Simulation summary

Compound; System; Theory; Remark; Voronoi spin population of the atom [electrons]
Si; Au-Li pair (Au_Si–Liᵢ), charge +1, spin 3/2, about C3v symmetry, nucleus: Si with 3 Si at 2.34 Å and 1 Au at 2.42 Å, 2.42 Å from the atom with the most spin; PBEsol on HSE06 geometries; the ground state is unsure; 0.204